First-principles data

Formula, Space group, Case, Functional, Remark, Computed E_gap [eV]
Ba6Sr2Pd, "Fm-3m, No. 225", -, r2SCAN, -, 0.00
(110)-oriented Ni2AgCuIn8 surface, "P422, No. 89", 13.9 Å thin film, HISS, -, 0.00
Nb4ZnSi, P4/mcc, "(101) surface, 7.8 Å film", HSE06, -, 0.00
(101)-oriented V6Ga2C surface, "I4/mmm, No. 139", 4.4 Å thin film, r2SCAN+SOC, -, 0.00
ScTiNi, "Pnma, No. 62", -, vdW-DF-cx, -, 0.00
(110)-oriented Ta3Ni2 surface, "I4/mmm, No. 139", 6.7 Å thin film, HSE06, -, 0.00
Ba4Ag2N, P21/m, "(010) surface, 11.5 Å film", HSE06, -, 0.00
(001)-oriented BiTeS surface, "C2/m, No. 12", 16.9 Å thin film, PBEsol, -, 0.20
(100)-oriented V3W3Mo surface, "P-1, No. 2", 9.2 Å thin film, MVS, -, 0.00
In5P4Sb, "I-4, No. 82", -, HSE12, -, 1.32
(0001)-oriented Ta5W2 surface, "R-3m, No. 166", 6.5 Å thin film, BEEF-vdW, -, 0.00
(101)-oriented ScCuOS surface, "P4/nmm, No. 129", 16.5 Å thin film, HSE06, "doubtful: the cells may differ in a second way, such as a distortion that only some of them made, so their differences needn't come from the stated change", 2.29
Rb3Mn2Br7, "I4/mmm, No. 139", -, HLE16, not the ground state, 3.07
(10-10)-oriented Rh3Sn surface, "P63/mmc, No. 194", 4.8 Å thin film, PBEsol+DMFT, -, 0.00
(100)-oriented RaBe2P2 surface, "I4/mmm, No. 139", 5.6 Å thin film, r2SCAN+D3(BJ)-ATM, -, 0.28
SrGeS3, Pm-3m, -, HSE06, -, 0.00